Computed values

Formula  Space group  System  Theory  Remark  E_vac − EF [eV]
CsCl-type LuCd  Pm-3m, No. 221  (110) facet, d_slab = 15.3 Å  vdW-DF-cx  -  3.92
trigonal MgRh3In2  P-3m1, No. 164  (10-10) facet, d_slab = 3.9 Å  r²SCAN  -  4.52
monoclinic Ta3TiC3Si  Cm, No. 8  (010) facet, d_slab = 7.6 Å  r²SCAN  -  3.74
SrPt2InSb  P21/m  (010) surface, 9.0 Å film  HSE12s+SOC  doubtful: the cells may differ in a second way, such as a distortion that only some of them made, so their differences needn't come from the stated change  3.86
trigonal SrLaIr2Ga2  P-3m1, No. 164  (11-20) facet, d_slab = 8.6 Å  vdW-DF-cx  -  2.65
monoclinic NbAs2  C2/m, No. 12  (100) facet, d_slab = 16.3 Å  r²SCAN  -  4.92
tetragonal Ti2Ni  I4/mmm, No. 139  (001) facet, d_slab = 14.4 Å  LDA  doubtful  4.11
orthorhombic CsKAgSb  Ama2, No. 40  (110) facet, d_slab = 7.7 Å  r²SCAN+D3(BJ)  -  2.48
rhombohedral BaPdCuSi  R3m, No. 160  (11-20) facet, d_slab = 4.2 Å  r²SCAN  -  2.83
C40 TaGe2  P6422  (0001) surface, 4.5 Å film  r²SCAN  -  4.31
hexagonal ScZnIn  P-62m, No. 189  (10-10) facet, d_slab = 13.1 Å  r²SCAN  -  3.99
LaNiSi2  -  (11-20) film, about 8 Å thick (on the ordered crystal's own axes)  HISS  -  3.72
rhombohedral SrRhZnIn  R3m, No. 160  (11-20) facet, d_slab = 4.4 Å  HSE06  -  3.07
tetragonal Mo2RuCu  P4mm, No. 99  (110) facet, d_slab = 9.0 Å  HSE06  -  4.80
Sc3Cu  Pnma  (010) surface, 4.3 Å film  HISS  doubtful  3.13
tetragonal HfTiMoPd  P4mm, No. 99  (110) facet, d_slab = 9.1 Å  r²SCAN  -  4.26
rhombohedral SrNiSi2  R-3m, No. 166  (10-10) facet, d_slab = 6.7 Å  LDA  -  3.80
tetragonal BaLaAu4  I-4m2, No. 119  (100) facet, d_slab = 8.4 Å  PBEsol  -  3.14
monoclinic Co2PtNi8  C2/m, No. 12  (100) facet, d_slab = 12.3 Å  r²SCAN  -  4.52
orthorhombic V5Mn6Ge  Cmmm, No. 65  (010) facet, d_slab = 6.0 Å  PBEsol  doubtful  5.06
Ti3Zn2O  -  thin (001)-oriented layer, thickness ≈ 8 Å, indices referred to the ordered cell  TASK  -  3.23
rhombohedral PdGaO2  R-3m, No. 166  (11-20) facet, d_slab = 13.2 Å  HSE06  doubtful  4.58
Ti2Ni2GeSi  Pmc21  (010) surface, 14.0 Å film  BEEF-vdW  -  4.07
tetragonal TiRh8  I4/mmm, No. 139  (110) facet, d_slab = 5.7 Å  HSE06  -  4.65